Calculated properties

| Compound | Symmetry | measured | Functional | Result |
|---|---|---|---|---|
| ordered Sr$_{0.5}$Ca$_{0.5}$O | P4/mmm, tetragonal | - | DFT (r2SCAN) | calculated density 4.26 g cm⁻³; energy relative to competing phases 55 meV atom⁻¹; crystal binding energy relative to isolated atoms 5.43 eV atom⁻¹ |
| sodium lutetium tetrafluoride (NaLuF$_{4}$) | P3, trigonal | - | DFT (r2SCAN) | calculated density 6.56 g cm⁻³; energy relative to competing phases -41 meV atom⁻¹; crystal binding energy relative to isolated atoms 5.44 eV atom⁻¹ |
| SiB$_{4}$As$_{3}$ | P-43m, cubic | - | DFT (r2SCAN) | calculated density 4.57 g cm⁻³; energy relative to competing phases 182 meV atom⁻¹; crystal binding energy relative to isolated atoms 4.74 eV atom⁻¹; electronic DOS g(E$_{F}$) 0.20 per eV per atom |
| CaPr2YZn2 | P4/mmm | - | DFT (r2SCAN) | calculated density 5.13 g cm⁻³; energy relative to competing phases 18 meV atom⁻¹; electronic DOS g(E$_{F}$) 0.65 per eV per atom |
| CaScB3O7 | Cmm2 | - | DFT (r2SCAN) | calculated density 3.62 g cm⁻³; energy relative to competing phases 12 meV atom⁻¹; crystal binding energy relative to isolated atoms 6.78 eV atom⁻¹ |
| HgCd$_{2}$SeS$_{2}$ | P3m1, trigonal | - | r2SCAN+rVV10 | calculated density 5.98 g cm⁻³; energy relative to competing phases 28 meV atom⁻¹; crystal binding energy relative to isolated atoms 2.62 eV atom⁻¹ |
| NdGeTaO$_{6}$ | P312, trigonal | - | r2SCANh | calculated density 7.11 g cm⁻³; energy relative to competing phases 56 meV atom⁻¹ |
| MgTi$_{5}$O$_{8}$ | F-43m, cubic | - | DFT (r2SCAN) | calculated density 4.27 g cm⁻³; energy relative to competing phases 63 meV atom⁻¹; crystal binding energy relative to isolated atoms 6.44 eV atom⁻¹ |
| cadmium diarsenide (CdAs$_{2}$) | I4$_{1}$22, tetragonal | density 5.8 g/cm³ (directly measured) | DFT (r2SCAN) | calculated density 5.71 g cm⁻³; energy relative to competing phases -31 meV atom⁻¹; crystal binding energy relative to isolated atoms 2.42 eV atom⁻¹ |
| nickel diphosphide (NiP$_{2}$) | Pbca, orthorhombic | NiP2 (phase not stated): density 4.7 g/cm³ (synthesised at 65 kbar) | DFT (r2SCAN) | calculated density 4.92 g cm⁻³; energy relative to competing phases -56 meV atom⁻¹; crystal binding energy relative to isolated atoms 4.24 eV atom⁻¹; electronic DOS g(E$_{F}$) 0.03 per eV per atom |
| LiZnSc$_{7}$Ge$_{4}$Mo$_{12}$S$_{42}$ | P3, trigonal | - | DFT (r2SCAN) | calculated density 3.73 g cm⁻³; crystal binding energy relative to isolated atoms 4.73 eV atom⁻¹ |
| Li$_{7}$MgCu$_{4}$Si$_{4}$ | P-43m, cubic | - | DFT (r2SCAN) | calculated density 3.63 g cm⁻³; energy relative to competing phases 4 meV atom⁻¹; crystal binding energy relative to isolated atoms 3.21 eV atom⁻¹; electronic DOS g(E$_{F}$) 0.24 per eV per atom |
| Ca$_{2}$P | R-3m, rhombohedral | - | DFT (r2SCAN) | calculated density 1.81 g cm⁻³; energy relative to competing phases 107 meV atom⁻¹; crystal binding energy relative to isolated atoms 3.54 eV atom⁻¹; electronic DOS g(E$_{F}$) 0.31 per eV per atom |
| Li$_{2}$ThWN$_{4}$ | Pc, monoclinic | - | DFT (r2SCAN) | calculated density 7.05 g cm⁻³; energy relative to competing phases 74 meV atom⁻¹; crystal binding energy relative to isolated atoms 5.65 eV atom⁻¹ |
| Be$_{2}$PoTe | I-42d, tetragonal | - | r2SCAN+rVV10 | calculated density 6.23 g cm⁻³; energy relative to competing phases 2 meV atom⁻¹; crystal binding energy relative to isolated atoms 3.47 eV atom⁻¹ |
| Pt$_{3}$B$_{2}$ | R-3c, rhombohedral | - | DFT (r2SCAN) | calculated density 16.41 g cm⁻³; crystal binding energy relative to isolated atoms 6.13 eV atom⁻¹; electronic DOS g(E$_{F}$) 0.129 per eV per atom |